First-principles data

Mo2Si (P-31m), +1.5% biaxial strain in the (0001) plane by PBEsol+DMFT => largest lasting moment of a d shell in the paramagnet 0.083 μB, largest instantaneous moment of a d shell 1.764 μB, mass enhancement of the quasiparticles 1.111
L10 FePt by PBEsol+DMFT => largest lasting moment of a d shell in the paramagnet 2.542 μB, largest instantaneous moment of a d shell 2.789 μB
FeAlO4 (P2_1/c) by PBEsol+DMFT (remark: not the ground state) => largest lasting moment of a d shell in the paramagnet 2.825 μB, largest instantaneous moment of a d shell 3.092 μB
AgCo2SbTe4 (I-42m) by PBEsol+DMFT => largest lasting moment of a d shell in the paramagnet 1.065 μB, largest instantaneous moment of a d shell 1.718 μB, mass enhancement of the quasiparticles 2.425
Ta5Mn4Co (P4/mmm) by PBEsol+DMFT => largest lasting moment of a d shell in the paramagnet 0.789 μB, largest instantaneous moment of a d shell 1.744 μB, mass enhancement of the quasiparticles 1.809
HfMnCoPt (Pmmm), (001) plane strained biaxially by +1% by PBEsol+DMFT => largest lasting moment of a d shell in the paramagnet 3.183 μB, largest instantaneous moment of a d shell 3.414 μB
V5C4N (R-3m), keeping the Nb5C4N lattice by PBEsol+DMFT => largest lasting moment of a d shell in the paramagnet 0.548 μB, largest instantaneous moment of a d shell 1.881 μB, mass enhancement of the quasiparticles 1.475
MoMnAs (P4/nmm), uniaxially strained by +3% along [100] by PBEsol+DMFT => largest lasting moment of a d shell in the paramagnet 3.046 μB, largest instantaneous moment of a d shell 3.320 μB
Mn5In (Cmmm) by PBEsol+DMFT => largest lasting moment of a d shell in the paramagnet 3.194 μB, largest instantaneous moment of a d shell 3.421 μB
MnRhZn6 (Fm-3m) by PBEsol+DMFT => largest lasting moment of a d shell in the paramagnet 2.537 μB, largest instantaneous moment of a d shell 2.867 μB
HfTaMoS6 (R3) by PBEsol+DMFT => largest lasting moment of a d shell in the paramagnet 2.143 μB, largest instantaneous moment of a d shell 2.588 μB
Fe2PtMn2Ni2 (C2/m) by PBEsol+DMFT => largest lasting moment of a d shell in the paramagnet 3.231 μB, largest instantaneous moment of a d shell 3.471 μB